DFT results

Calculations on F_O (site 2 of 3) in MoO3-II [P2_1/m] (F doping level: 16.7%) with DFT-r2SCAN yield a calculated gap between filled and empty levels of 0.000 eV.